Simulation summary

* ScWO4 (P-1): r²SCAN ΔH_f -2.9 eV/atom
* Bi2SeS2 (R-3m): r2SCAN+D4 ΔH_f -0.4 eV/atom
* beta-Bi2Ti4O11: HSE06+D3 ΔH_f -2.6 eV/atom
* ZrNi3P2 (C2/m): r²SCAN ΔH_f -0.9 eV/atom
* Bi11GaF36 (C2): r2SCAN0 ΔH_f -2.6 eV/atom
* PbCd3Zn8Te12 (P1): HSEsol ΔH_f -0.5 eV/atom
* Fe2Ni8Ge (C2/m): r²SCAN ΔH_f -0.1 eV/atom
* Co2B (I4/mcm): r²SCAN ΔH_f -0.2 eV/atom
* Ta3In (P4/mmm): r2SCAN+rVV10 ΔH_f 0.0 eV/atom
* LaFeTeO6 (P-31c): r²SCAN ΔH_f -2.1 eV/atom
* Ba6ZrNb4O18 (R-3m): HSE06 ΔH_f -3.1 eV/atom
* HgNO2 (P2_1/c): r2SCAN+rVV10 ΔH_f -0.2 eV/atom